Formula  Symmetry  Theory  Result
BaCuSi2  No. 166  M06-SX  density of electronic states g(E) within roughly 0.2 eV on either side of the Fermi level 0.262 states/eV per atom
GaAu2Sb  No. 166  LAK  density of electronic states g(E) within roughly 0.2 eV on either side of the Fermi level 0.406 states/eV per atom; average band velocity magnitude at E_F 11.54 10⁵ m/s
SrMg2Sn2  No. 139  vdW-DF-cx  density of electronic states g(E) within roughly 0.2 eV on either side of the Fermi level 0.385 states/eV per atom; G_H 17.77 GPa; Hill Young's modulus E_H 46.73 GPa; C11 74.27 GPa; C12 18.05 GPa; C13 30.02 GPa
IrPt3  Pmmm  vdW-DF-C09  density of electronic states g(E) within roughly 0.2 eV on either side of the Fermi level 1.553 states/eV per atom; average band velocity magnitude at E_F 3.152 10⁵ m/s